First-principles data

* As2Te2Se in No. 166, N_{i}: r2SCAN+rVV10, against HSE06's band edges (remark: relaxed again to a volume 8% larger than its try's) donor ionisation energy (EC − ED) 0.79 eV, defect acceptor level above the valence band edge 0.03 eV, depth ΔE of the deepest defect level from the closer of Ec and Ev 0.03 eV
* ordered Mg0.5Zn0.5O in No. 156, N_{O}: r2SCAN, against HSE06's band edges donor ionisation energy (EC − ED) 2.64 eV, defect acceptor level above the valence band edge 2.07 eV, depth ΔE of the deepest defect level from the closer of Ec and Ev 1.47 eV
* Sc3IrO6 in No. 148, Li_{i}: r2SCAN, against HSE06's band edges donor ionisation energy (EC − ED) 1.34 eV, defect acceptor level above the valence band edge 2.63 eV, depth ΔE of the deepest defect level from the closer of Ec and Ev 1.34 eV
* Mg2C3 in Pnnm, interstitial Zn: r2SCAN, against HSE06's band edges donor ionisation energy (EC − ED) 0.68 eV, depth ΔE of the deepest defect level from the closer of Ec and Ev 1.06 eV
* Ba3Sc4O9 in No. 166, Cl_{i}: r2SCAN, against HSE06's band edges donor ionisation energy (EC − ED) 3.91 eV, defect acceptor level above the valence band edge 1.81 eV, depth ΔE of the deepest defect level from the closer of Ec and Ev 1.81 eV
* Bi4As2S3 in No. 164, Be_{i}: a hydrogen-like model (on r2SCAN+rVV10's band mass) (remark: a hydrogen-like estimate) donor ionisation energy (EC − ED) 0.00 eV, depth ΔE of the deepest defect level from the closer of Ec and Ev 0.00 eV
* YBiO3 in No. 161, Ni_{i}: r2SCAN, against HSE06's band edges donor ionisation energy (EC − ED) 1.88 eV, defect acceptor level above the valence band edge 3.42 eV, depth ΔE of the deepest defect level from the closer of Ec and Ev 2.03 eV
* MgC20N2F28 in No. 2, Ga_{C}: r2SCAN+rVV10, against HSE06's band edges donor ionisation energy (EC − ED) 4.68 eV, defect acceptor level above the valence band edge 3.30 eV, depth ΔE of the deepest defect level from the closer of Ec and Ev 1.76 eV, peak emission energy Eem of the defect 2.87 eV, defect capture barrier Eb (classical) 4.87 eV
* cinnabar-type HgSe in P3221, Sn on Se's site: r2SCAN+rVV10, against HSE06's band edges donor ionisation energy (EC − ED) 0.69 eV, defect acceptor level above the valence band edge 0.78 eV, depth ΔE of the deepest defect level from the closer of Ec and Ev 0.69 eV
* ordered Mg0.5Cd0.5GeP2 in No. 82, B_{Ge}: r2SCAN, against HSE06's band edges donor ionisation energy (EC − ED) 1.77 eV, defect acceptor level above the valence band edge 0.41 eV, depth ΔE of the deepest defect level from the closer of Ec and Ev 0.41 eV
* forsterite (dimagnesium silicate) in No. 62, N_{O}: r2SCAN, against HSE06's band edges donor ionisation energy (EC − ED) 5.59 eV, defect acceptor level above the valence band edge 2.88 eV, defect capture barrier Eb (classical) 1.31 eV, peak position of the acceptor luminescence band 2.56 eV
* ordered BeSnAs0.5P1.5 in No. 5, H_{i}: r2SCAN, against HSE06's band edges donor ionisation energy (EC − ED) 0.44 eV, depth ΔE of the deepest defect level from the closer of Ec and Ev 0.44 eV, defect acceptor level above the valence band edge 1.04 eV, ΔE_form(H_i, q = +1) at the VBM 1.05 eV
* ordered Ba0.5Sr0.5O in No. 166, S_{i}: r2SCAN, against HSE06's band edges donor ionisation energy (EC − ED) 2.38 eV, defect acceptor level above the valence band edge 2.91 eV, depth ΔE of the deepest defect level from the closer of Ec and Ev 1.62 eV
* Sb8Se3S9 in P-1, interstitial Li: r2SCAN+rVV10, against HSE06's band edges donor ionisation energy (EC − ED) 0.30 eV, defect acceptor level above the valence band edge 1.38 eV, depth ΔE of the deepest defect level from the closer of Ec and Ev 0.30 eV
* ZnHfN2 in No. 156, S_{i}: r2SCAN, against HSE06's band edges donor ionisation energy (EC − ED) 2.49 eV
* lanthanum gallium garnet (La3Ga5O12) in No. 230, Co_{i}: r2SCAN, against HSE06's band edges donor ionisation energy (EC − ED) 1.17 eV, defect acceptor level above the valence band edge 4.64 eV, depth ΔE of the deepest defect level from the closer of Ec and Ev 1.74 eV
* ZrMoO5 in C2/c, interstitial H: r2SCAN, against HSE06's band edges donor ionisation energy (EC − ED) 0.97 eV, depth ΔE of the deepest defect level from the closer of Ec and Ev 0.97 eV, ΔE_form(H_i, q = +1, EF = E_VBM) for a H2 gas reservoir -2.89 eV
* Zn3TeS2 in No. 9, Mg_{i}: r2SCAN, against HSE06's band edges donor ionisation energy (EC − ED) 0.85 eV, depth ΔE of the deepest defect level from the closer of Ec and Ev 0.87 eV
* magnesia (MgO) in No. 225, Au_{Mg}: r2SCAN, against HSE06's band edges donor ionisation energy (EC − ED) 3.93 eV, defect acceptor level above the valence band edge 3.58 eV, depth ΔE of the deepest defect level from the closer of Ec and Ev 2.96 eV
* CsLaMo2O8 in No. 15, Nb_{Mo}: r2SCAN, against HSE06's band edges donor ionisation energy (EC − ED) 3.42 eV, depth ΔE of the deepest defect level from the closer of Ec and Ev 1.34 eV, defect acceptor level above the valence band edge 1.34 eV, defect capture barrier Eb (classical) 1.05 eV, peak position of the acceptor luminescence band 2.30 eV
* Hg2CdTe3 in No. 9, Cd_{i}: a hydrogen-like model (on r2SCAN+rVV10's band mass) (remark: a hydrogen-like estimate) donor ionisation energy (EC − ED) 0.00 eV, depth ΔE of the deepest defect level from the closer of Ec and Ev 0.01 eV
* NdIO5 in No. 15, Br_{O}: r2SCAN, against HSE06's band edges (remark: 4f levels left out) donor ionisation energy (EC − ED) 1.04 eV, defect acceptor level above the valence band edge 2.06 eV, depth ΔE of the deepest defect level from the closer of Ec and Ev 1.04 eV
* rock-salt magnesium sulphide in No. 225, C_{S}: r2SCAN, against HSE06's band edges donor ionisation energy (EC − ED) 2.44 eV, defect acceptor level above the valence band edge 1.61 eV, depth ΔE of the deepest defect level from the closer of Ec and Ev 1.82 eV, peak emission energy Eem of the defect 1.22 eV, defect capture barrier Eb (classical) 0.48 eV
* bismuth scandium oxide (BiScO3) in No. 15, Cl_{i}: r2SCAN, against HSE06's band edges donor ionisation energy (EC − ED) 2.82 eV, depth ΔE of the deepest defect level from the closer of Ec and Ev 1.07 eV, defect acceptor level above the valence band edge 1.07 eV
* Cu2HgGeSeS3 in No. 8, Ni_{Cu}: r2SCAN, against HSE06's band edges donor ionisation energy (EC − ED) 0.33 eV, depth ΔE of the deepest defect level from the closer of Ec and Ev 0.33 eV, defect capture barrier Eb (classical) 0.50 eV, peak position of the acceptor luminescence band 0.49 eV
* Bi2Si2O7 in No. 12, Ag_{i}: r2SCAN, against HSE06's band edges donor ionisation energy (EC − ED) 1.23 eV, depth ΔE of the deepest defect level from the closer of Ec and Ev 1.23 eV
* CdI2-type silicon(IV) sulfide, As_{S}: r2SCAN+rVV10, against HSE06's band edges donor ionisation energy (EC − ED) 0.97 eV, defect acceptor level above the valence band edge 1.25 eV, depth ΔE of the deepest defect level from the closer of Ec and Ev 0.97 eV
* vysotskite (PdS) in P42/m, interstitial Ag: a hydrogen-like model (on r2SCAN's band mass) (remark: a hydrogen-like estimate) donor ionisation energy (EC − ED) 0.02 eV, depth ΔE of the deepest defect level from the closer of Ec and Ev 0.02 eV
* cubic boron monophosphide, Ru_{B}: r2SCAN, against HSE06's band edges donor ionisation energy (EC − ED) 0.78 eV, defect acceptor level above the valence band edge 1.71 eV, depth ΔE of the deepest defect level from the closer of Ec and Ev 0.78 eV
* wurtz-stannite Cu2MgSiS4, H_{i}: r2SCAN, against HSE06's band edges donor ionisation energy (EC − ED) 1.82 eV, depth ΔE of the deepest defect level from the closer of Ec and Ev 1.25 eV, defect acceptor level above the valence band edge 1.25 eV, ΔE_form(H_i, q = +1) at the VBM 0.85 eV
* Ag2GeTe2Se in No. 36, Mg_{i}: r2SCAN+rVV10, against HSE06's band edges donor ionisation energy (EC − ED) 0.44 eV, depth ΔE of the deepest defect level from the closer of Ec and Ev 0.15 eV
* SrMg2O3 in No. 71, Co_{i}: r2SCAN, against HSE06's band edges donor ionisation energy (EC − ED) 1.63 eV, depth ΔE of the deepest defect level from the closer of Ec and Ev 1.63 eV, defect acceptor level above the valence band edge 4.73 eV